Task: estimate the harmonic transition-state theory on optB88-vdW//rev-vdW-DF2 result for the Langmuir–Hinshelwood step MoOCl<sub>3</sub>* + H* → MoOCl<sub>2</sub>* + HCl* on the (110) surface of Mo precovered with 10.7 H per nm² (in-plane cell area 1.12 nm²) (remark: the same calculation in rev-vdW-DF2 missed its lab check on clean surfaces' barriers; it may split as it lands; the barrier may be too high, as the path starts above the reactants' lowest state; the path's real top is probably higher; only an estimate, as no saddle converged; may be too fast, as any rise to the separated fragments isn't counted).
Answer: lg(k<sub>f</sub>/s⁻¹) at 200 °C, site-normalised, unit coverages -9.0, lg(k<sub>f</sub>/s⁻¹) at 300 °C, site-normalised, unit coverages -4.6 and lg(k<sub>f</sub>/s⁻¹) at 400 °C, site-normalised, unit coverages -1.5

Q: What does harmonic transition-state theory on optB88-vdW//rev-vdW-DF2 give for cyclo[C(CHC)CH(O)CHCCH]_ad → CHCCHCH(O)CCHC_ad on the (100) surface of Rh (remark: the same calculation in rev-vdW-DF2 missed its lab check on barriers)?
A: The log10(k<sub>1</sub>/s⁻¹), forward step, T = 200 °C is 5.2, the log10(k<sub>1</sub>/s⁻¹), forward step, T = 300 °C is 6.6, the log10(k<sub>1</sub>/s⁻¹), forward step, T = 400 °C is 7.6 and the log10 of the reverse rate coefficient in s⁻¹ at 300 °C is 2.1.

Q: What does harmonic transition-state theory on RPBE//rev-vdW-DF2 give for the surface reaction BH<sub>3</sub>_ads → BH<sub>2</sub>_ads + H_ads on Ir(211) with 3.7 × 10¹⁴ cm⁻² of preadsorbed B (in-plane cell area 1.09 nm²) (remark: a bond is so stretched that an adsorbate may be little more than its pieces; an adsorbed state may be short-lived; no saddle was found on the path)?
A: The log10(k<sub>1</sub>/s⁻¹), forward step, T = 200 °C is 10.6, the log10(k<sub>1</sub>/s⁻¹), forward step, T = 300 °C is 11.0 and the log10(k<sub>1</sub>/s⁻¹), forward step, T = 400 °C is 11.3.

Q: What does harmonic transition-state theory on optB88-vdW//rev-vdW-DF2 give for the surface reaction CH<sub>3</sub>CH(CH<sub>3</sub>)OH_ads → CH<sub>3</sub>C(CH<sub>3</sub>)OH_ads + H_ads on Ru(0001) with 11.8 × 10¹⁴ cm⁻² of preadsorbed F (in-plane cell area 1.02 nm²) (remark: the same calculation in rev-vdW-DF2 missed its lab check on clean surfaces' barriers; the barrier may be too high, as the path starts above the reactants' lowest state; the barrier may be too low, as DFT didn't follow the whole path; may be too fast, as any rise to the separated fragments isn't counted)?
A: The log10(k<sub>1</sub>/s⁻¹), forward step, T = 200 °C is -0.5, the log10(k<sub>1</sub>/s⁻¹), forward step, T = 300 °C is 1.9 and the log10(k<sub>1</sub>/s⁻¹), forward step, T = 400 °C is 3.6.